DFT results

DFT (r2SCAN) gives Pt4AuZn [Cmmm] a mass per unit volume of 18.85 g/cm³, a formation energy ΔEcp relative to the most competing phases of 63 meV/atom, a cohesion energy of 4.79 eV/atom and an electronic DOS g(EF) of 0.68 per eV per atom.